{"compound": "ordered Hf₀.₅Zr₀.₅Se₁.₅Te₀.₅", "space_group": "Pm, #6", "system": "neutral vacant tellurium site (Va_Te) (next to 2 Hf and 1 Zr), 24-atom cell", "method": "r2SCAN+rVV10", "remark": "doubtful: the moment doesn't fit the electron count, so bands are partly filled on this k-mesh", "total spin magnetic moment of the cell [μ_B]": 1.563, "largest atomic spin magnetic moment [μ_B]": 0.318}
{"compound": "La₂FeZnO₆", "space_group": "R-3, #148", "system": "strontium at the lanthanum position (Sr_La), 1 in 8", "method": "HISS", "total spin magnetic moment of the cell [μ_B]": 15, "largest atomic spin magnetic moment [μ_B]": 3.544}
{"compound": "tetragonal PbTiO₃", "system": "vanadium at the titanium position, 25% V", "method": "r2SCAN+rVV10", "remark": "doubtful: it relaxed to a cell whose proportions differ from the given one's by over 8%", "total spin magnetic moment of the cell [μ_B]": 1, "largest atomic spin magnetic moment [μ_B]": 0.750}
{"compound": "Sc₂CrH₆", "space_group": "Fm-3m, #225", "system": "manganese at the chromium position (Mn_Cr), 1 in 4", "method": "AM05", "remark": "doubtful", "total spin magnetic moment of the cell [μ_B]": 0.051, "largest atomic spin magnetic moment [μ_B]": 0.005}
{"compound": "orthorhombic perovskite SrZrO₃", "space_group": "Pnma, #62", "system": "carbon at the oxygen position (C_O) (site 1 of 2), 1 in 24", "method": "DFT-PBEsol", "total spin magnetic moment of the cell [μ_B]": 2}
{"compound": "SbFeO2F2", "space_group": "C2/c", "system": "Ti substituting for Sb, 1 in 6", "method": "r2SCAN+rVV10", "remark": "doubtful", "total spin magnetic moment of the cell [μ_B]": 0.067, "largest atomic spin magnetic moment [μ_B]": 4.079}
{"compound": "TaN", "space_group": "I41md", "system": "neutral N vacancy, 36-atom cell", "method": "DFT (r2SCAN)", "total spin magnetic moment of the cell [μ_B]": 1, "largest atomic spin magnetic moment [μ_B]": 0.083}
{"compound": "YInSe₂", "space_group": "R-3m, #166", "system": "hafnium at the yttrium position (Hf_Y), 1 in 7", "method": "TASK", "total spin magnetic moment of the cell [μ_B]": 1, "largest atomic spin magnetic moment [μ_B]": 0.487}
{"compound": "Y₂CuS₂Te₂O₁₄", "space_group": "P-1, #2", "system": "selenium at the sulfur position (Se_S), 1 in 6", "method": "r2SCAN+rVV10", "total spin magnetic moment of the cell [μ_B]": 3, "largest atomic spin magnetic moment [μ_B]": 0.700}
{"compound": "NaLi2CrO4", "space_group": "I-42m", "system": "Sr substituting for Na, 1 in 4", "method": "AM05", "total spin magnetic moment of the cell [μ_B]": 5, "largest atomic spin magnetic moment [μ_B]": 1.125}
{"compound": "beta-Ga₂O₃", "space_group": "C2/m, #12", "system": "calcium at the gallium position (Ca_Ga) (4-fold site), 1 in 12", "method": "MS1", "total spin magnetic moment of the cell [μ_B]": 1, "largest atomic spin magnetic moment [μ_B]": 0.206}
{"compound": "K₆CuSi₂O₈", "space_group": "P-1, #2", "system": "sulfur at the oxygen position (S_O) (site 3 of 4), 6.25% S", "method": "PBEsol+U+D3(BJ)", "total spin magnetic moment of the cell [μ_B]": 2, "largest atomic spin magnetic moment [μ_B]": 0.559}
{"compound": "FeCr₂O₄", "space_group": "Cmcm, #63", "system": "neutral vacant iron site (Va_Fe), 42-atom cell", "method": "r2SCAN+rVV10", "remark": "doubtful: the moment doesn't fit the electron count, so bands are partly filled on this k-mesh", "total spin magnetic moment of the cell [μ_B]": 3.348, "largest atomic spin magnetic moment [μ_B]": 3.712}
{"compound": "ScVO₃", "space_group": "Pnma, #62", "system": "neutral vacant oxygen site (Va_O) (site 2 of 2), 40-atom cell", "method": "DFT (r2SCAN)", "total spin magnetic moment of the cell [μ_B]": 16, "largest atomic spin magnetic moment [μ_B]": 1.602}
{"compound": "Cd2HgS2Te", "space_group": "I-4m2", "system": "Au substituting for Cd, 1 in 10", "method": "DFT-PBEsol", "remark": "doubtful", "total spin magnetic moment of the cell [μ_B]": 0.211, "largest atomic spin magnetic moment [μ_B]": 0.034}
{"compound": "ZrTi₂N₂O₃", "space_group": "C2/m, #12", "system": "carbon at the nitrogen position (C_N) (next to 4 Ti), 1 in 12", "method": "r2SCAN+D3(BJ)-ATM", "total spin magnetic moment of the cell [μ_B]": 1, "largest atomic spin magnetic moment [μ_B]": 0.489}
{"compound": "Ga2Al3BN6", "space_group": "R3", "system": "neutral B vacancy, 48-atom cell", "method": "MVS", "total spin magnetic moment of the cell [μ_B]": 3.001, "largest atomic spin magnetic moment [μ_B]": 0.495}
{"compound": "Na₃TeF", "space_group": "R-3m, #166", "system": "antimony at the tellurium position (Sb_Te), 1 in 7", "method": "DFT (r2SCAN)", "total spin magnetic moment of the cell [μ_B]": 0.999, "largest atomic spin magnetic moment [μ_B]": 0.270}
{"compound": "BaPbCl₄", "space_group": "P4/mmm, #123", "system": "neutral vacant lead site (Va_Pb), 24-atom cell", "method": "mTASK", "total spin magnetic moment of the cell [μ_B]": 2.001, "largest atomic spin magnetic moment [μ_B]": 0.119}
{"compound": "GaAl₄B₃N₈", "space_group": "Cm, #8", "system": "neutral vacant nitrogen site (Va_N) (site 2 of 8), 32-atom cell", "method": "DFT-PBEsol", "total spin magnetic moment of the cell [μ_B]": 1, "largest atomic spin magnetic moment [μ_B]": 0.110}
{"compound": "UO₃", "space_group": "P2₁2₁2₁, #19", "system": "phosphorus at the oxygen position (P_O) (site 1 of 3), 1 in 24", "method": "DFT-PBEsol", "total spin magnetic moment of the cell [μ_B]": 1, "largest atomic spin magnetic moment [μ_B]": 0.165}
{"compound": "ordered Cd₀.₅Zn₀.₅SiP₂", "space_group": "I-4, #82", "system": "gold at the cadmium position (Au_Cd), 1 in 5", "method": "DFT (r2SCAN)", "total spin magnetic moment of the cell [μ_B]": 0.928, "largest atomic spin magnetic moment [μ_B]": 0.146}
{"compound": "Co₂PtNiAl₄", "space_group": "R-3m, #166", "system": "neutral aluminum antisite on the platinum site (Al_Pt), 32-atom cell", "method": "TM", "remark": "doubtful", "total spin magnetic moment of the cell [μ_B]": 8.247}
{"compound": "NbCoTe2", "space_group": "P3m1", "system": "neutral Nb-on-Te antisite (4-fold site), 36-atom cell", "method": "vdW-DF2", "total spin magnetic moment of the cell [μ_B]": 1, "largest atomic spin magnetic moment [μ_B]": 0.281}
{"compound": "Cs₂RuCl₂Br₄", "space_group": "I4/mmm, #139", "system": "neutral vacant chlorine site (Va_Cl), 36-atom cell", "method": "DFT (LDA)", "remark": "doubtful: the moment doesn't fit the electron count, so bands are partly filled on this k-mesh", "total spin magnetic moment of the cell [μ_B]": 5.361, "largest atomic spin magnetic moment [μ_B]": 1.308}
{"compound": "MgSc₂MnO₆", "space_group": "R-3, #148", "system": "calcium at the magnesium position (Ca_Mg), 1 in 4", "method": "r2SCAN+rVV10", "total spin magnetic moment of the cell [μ_B]": 12, "largest atomic spin magnetic moment [μ_B]": 2.635}
{"compound": "ordered CdSe₀.₅Te₀.₅", "space_group": "Pmm2, #25", "system": "neutral vacant cadmium site (Va_Cd) (site 1 of 6), 24-atom cell", "method": "MS-B86bl", "remark": "doubtful: the moment doesn't fit the electron count, so bands are partly filled on this k-mesh", "total spin magnetic moment of the cell [μ_B]": 1.482, "largest atomic spin magnetic moment [μ_B]": 0.173}
{"compound": "InSiTe₃", "space_group": "P-31m, #162", "system": "tungsten at the tellurium position (W_Te), 1 in 18", "method": "mBJ", "remark": "doubtful: the moment doesn't fit the electron count, so bands are partly filled on this k-mesh", "total spin magnetic moment of the cell [μ_B]": 0.795, "largest atomic spin magnetic moment [μ_B]": 0.843}
{"compound": "ordered Cd₀.₄Hg₀.₂Zn₀.₄S", "space_group": "Cm, #8", "system": "neutral vacant zinc site (Va_Zn) (site 1 of 2), 30-atom cell", "method": "HISS", "remark": "doubtful", "total spin magnetic moment of the cell [μ_B]": 2}
{"compound": "CaOBr", "space_group": "C2/m", "system": "neutral H interstitial, 24-atom cell", "method": "rVV10", "remark": "doubtful", "total spin magnetic moment of the cell [μ_B]": 0.484, "largest atomic spin magnetic moment [μ_B]": 0.034}
{"compound": "SrAlNbO₅", "space_group": "C2/c, #15", "system": "zinc at the aluminum position (Zn_Al), 1 in 4", "method": "DFT-PBEsol", "total spin magnetic moment of the cell [μ_B]": 1, "largest atomic spin magnetic moment [μ_B]": 0.159}
{"compound": "VPt₂Se₄Te₂", "space_group": "C2/m, #12", "system": "neutral vacant tellurium site (Va_Te), 27-atom cell", "method": "HSE12", "total spin magnetic moment of the cell [μ_B]": 6.029, "largest atomic spin magnetic moment [μ_B]": 1.974}